PBEsol predicts that the (11-20) surface of Mg4RhPd2Au (R-3m) (6.7 Å film) has a surface formation energy of 1.28 J m-2. r²SCAN gives the (100) facet of RhAsP (P21, monoclinic) (16.2 Å slab) a surface formation energy of 1.12 J m-2. MACE-MPA-0 (machine-learned potential) predicts that the (010) facet of RbCaBrI2 (P21/m, monoclinic) (4.6 Å slab) has a surface formation energy of 0.11 J m-2. r2SCAN+D3(BJ) gives the (100) facet of CuInSn (P4/nmm, tetragonal) (11.2 Å slab) (remark: doubtful: it includes the strain energy of another functional's geometry) a surface formation energy of 0.87 J m-2. HSE12 predicts that the (010) facet of Sn5BiSe6 (C2/m, monoclinic) (18.6 Å slab) (remark: doubtful: it includes the strain energy of another functional's geometry) has a surface formation energy of 0.21 J m-2. PET-OMat-S (machine-learned potential) gives the (110) facet of FeCo2Ni (P4mm, tetragonal) (5.2 Å slab) a surface formation energy of 2.54 J m-2. r²SCAN predicts that the (10-11) facet of Co3Ge2 (R-3m, rhombohedral) (12.5 Å slab) (remark: doubtful) has a surface formation energy of 1.39 J m-2. r²SCAN predicts that the (010) facet of SrCuInSe3 (P21/m, monoclinic) (8.1 Å slab) has a surface formation energy of 0.43 J m-2.